Simulation summary

Heusler Cu2ZrAl (Fm-3m), (311) surface / r2SCAN meta-GGA / vacuum work function: 3.98 eV
IrFeZr (Imma), (100) face / r2SCAN meta-GGA / vacuum work function: 4.04 eV